Simulation summary

According to r2SCAN meta-GGA, an additional calcium atom in an amorphous SiOCN matrix containing 11% hydrogen (net charge 0, mean of the cells) (remark: the glass is a bond-switching model) has a Bader charge of Ca at the transition state of migration of 1.61 e, a transition-state total magnetic moment for migration of 0.0 Bohr magnetons, a d_min(Ca–X), X = any atom, migration saddle point of 2.09 Å and an E_strain(TS) of the amorphous host, migration of 6.15 eV.